Calculated properties

## the aqueous cleavage of the Si-O bond of SiF3-OSi(OH)2F (a cluster model of SiO2) by HF, 3 further explicit waters, etchant at 1 mol/L, associative path
ωB97M-V/C-PCM//B3LYP-D4 results
remark: this method missed its lab check
ΔG(TS4) vs. separated reactants (Si–O cleavage, 25 °C): 27.4 kJ mol⁻¹
Gibbs free energy of the product complex relative to the separated reactants at 25 °C: 19.4 kJ mol⁻¹

## Si-N bond breaking by H3PO4(aq) in a cluster model of polysilazane or H-rich silicon nitride (SiH(NH2)2-NHSiH3), 3 further explicit waters, etchant at 1 mol/L, associative path
PBE0-D3(BJ)/SMD//B3LYP-D4 results
remark: this method missed its lab check; in ωB97M-V/SMD it lies below a neighboring minimum, so is no barrier from that side
Gibbs free energy of the fourth transition state (H transfer) relative to the separated reactants at 25 °C: -57.6 kJ mol⁻¹

## the aqueous cleavage of the Ge-O bond of GeCl3-OGeH3 (a cluster model of GeO2) by F⁻, 3 further explicit waters, etchant at 1 mol/L, associative path
ωB97M-V/SMD//B3LYP-D4 results
remark: this method missed its lab check
ΔG(TS4) vs. separated reactants (Ge–O cleavage, 25 °C): 16.8 kJ mol⁻¹
Gibbs free energy of the product complex relative to the separated reactants at 25 °C: -1.5 kJ mol⁻¹

## the aqueous cleavage of the Si-N bond of Si(NH2)2-NH in the ring Si(NH2)2NH(SiH2NH)2 (a cluster model of silicon nitride) by acid hydrolysis with H3O⁺, 3 further explicit waters, etchant at 1 mol/L, associative path
LC-ωPBE-D3(BJ)/SMD//B3LYP-D4 results
remark: this method missed its lab check; in ωB97M-V/SMD it lies below a neighboring minimum, so is no barrier from that side
Gibbs free energy of the fourth transition state (H transfer) relative to the separated reactants at 25 °C: -1.4 kJ mol⁻¹
ΔG (separated reactants → TS5, H transfer, T = 25 °C): -3.3 kJ mol⁻¹